Calculated properties

When CH3COOH/IrO$_{2}$(110) (clean surface) (molecularly adsorbed at 0.83 per nm²) is calculated with r²SCAN+rVV10 (remark: the thin slab distorts; at best metastable, as a reacted form is lower in r2SCAN+rVV10), the shortest adsorbate–surface O–Ir distance is 2.05 angstrom, the shortest hydrogen-to-acceptor distance, O-H···O, with the H from the adsorbate is 1.78 angstrom, the largest-magnitude change in C-O bond length on adsorption (signed) is -0.053 angstrom, the largest-magnitude change in O-H bond length on adsorption (signed) is 0.023 angstrom and the maximum change in C–C bond length upon adsorption is -0.014 angstrom.